DFT results

compound & case & method & remark & result \\
\hline
hydroxylated α-cristobalite SiO₂(101) (single silanols, 4.9 OH/nm²) & band of the torsion of OH bonded to Mo (one mode per cell) at the reacting site after the step O-MoCl4* + H2O + H2O → O-MoCl3(OH)* + HCl + H2O (earlier: MoCl5 binds at O-H and loses Cl as HCl), computational cell 1.6 nm² in area & r²SCAN+rVV10 & not checked against measurements; the product may have lower forms & infrared intensity (per cell, field normal to the surface) 46 km/mol \\
bare Si(100), with buckled dimers (p(2×2)) & band of the antisymmetric C-H stretch of CH3 bonded to N (the lower in wavenumber of 2 such; one mode per cell) at the reacting site after the step Hf(NEtMe)4 → Hf(NEtMe)3* + NEtMe*, 1.2 nm² cell & PBEsol & not checked against measurements; the product may have lower forms; rough, from few k-points & infrared intensity (per cell, summed over both in-plane directions) 88 km/mol \\